First-principles data

Q: What does DFT-HSE06 give for ZrSe₂S (P2₁/m)?
A: The ion-clamped dielectric constant is 8.38, the optical refractive index is 2.89, the birefringence is 0.792, the normal-incidence reflectivity from ε_∞ is 0.237 and the high-frequency polarizability α_∞ is 15.4 Å³ per formula unit.

Task: estimate the DFT-r2SCAN result for RbK2Zn2F7 (I4/mmm) (remark: without LO-TO splitting).
Answer: ω_max(Γ) 405 cm-1

Task: estimate the DFT-r2SCAN result for Bi₂HoO₄Br (P4/mmm) (calculated at 600 K).
Answer: lattice thermal conductivity along the a axis within a single 100 nm grain 3.7 W/(m K), single-grain lattice thermal conductivity κ_l (b axis, 100 nm grain) 3.7 W/(m K) and c-axis κ_ph within one 100 nm crystallite 0.59 W/(m K)

Task: estimate the HSE06 with spin–orbit coupling result for holes in potassium nitrate (R3m).
Answer: Seebeck coefficient (1e+18 cm⁻³ doping, 900 K) 816 uV/K, Seebeck coefficient (1e+19 cm⁻³ doping, 900 K) 618 uV/K, Seebeck coefficient (1e+20 cm⁻³ doping, 900 K) 420 uV/K and Seebeck coefficient (1e+21 cm⁻³ doping, 900 K) 223 uV/K

Q: What does HSE06 with spin–orbit coupling give for electron transport in Cu₂SiS₃ (Imm2)?
A: The maximum power factor divided by relaxation time at 300 K is 11 ×10¹⁰ W/(m K² s), the maximum power factor divided by relaxation time at 600 K is 32 ×10¹⁰ W/(m K² s) and the maximum power factor divided by relaxation time at 900 K is 58 ×10¹⁰ W/(m K² s).

Task: estimate the r2SCAN with spin–orbit coupling result for InF₂ (C2/c).
Answer: σ/τ (undoped, 900 K) 0.0014 ×10¹⁸ per Ω m s

Task: estimate the DFT-r2SCAN result for CaSr₃O₄ (Pm-3m).
Answer: E_hull 37 meV per atom, E_coh per atom 5.35 eV atom⁻¹ and D_calc 4.64 g/cm^3

Q: What does r2SCAN+rVV10 give for CaSc2Se4 (P2/m)?
A: The vibrational Helmholtz free energy at 50 K is 30 meV per atom, the vibrational Helmholtz free energy at 100 K is 26 meV per atom, the vibrational Helmholtz free energy at 200 K is 8 meV per atom, the vibrational Helmholtz free energy at 298 K is -22 meV per atom, the vibrational Helmholtz free energy at 600 K is -157 meV per atom and the vibrational Helmholtz free energy at 1000 K is -395 meV per atom.